| Compound | System | Theory | Remark | q_stable at EF = EV(monolayer MoS2) [e] | Thermodynamically stable charge state q at EF = Ec of monolayer MoS2 [e] |
|---|---|---|---|---|---|
| an O dangling bond (backed by one Si) near the interface of amorphous SiO2 on monolayer MoS2 | 0.5 Å into the amorphous SiO2 from interface 1 | r²SCAN+rVV10 | one site in one model; shallow levels aren't counted; includes a wider rearrangement of the stack | 1 | -1 |
| Cl on S's site near the interface of amorphous HfO2 on monolayer MoS2 | at a depth of 1.3 Å in single-layer MoS2 from interface 1 | TASK | one site in one model; shallow levels aren't counted; includes a wider rearrangement of the stack; a broken-symmetry spin state; its depth differs with its charge | 1 | -2 |
| S vacancy near the interface of amorphous Al2O3 on monolayer MoS2 | depth 1.5 Å in the MoS2 monolayer from interface 2, 3 Mo neighbours | HISS | one site in one model; shallow levels aren't counted; a nearby site is lower; a lower state of another sort isn't counted; a broken-symmetry spin state | 1 | -2 |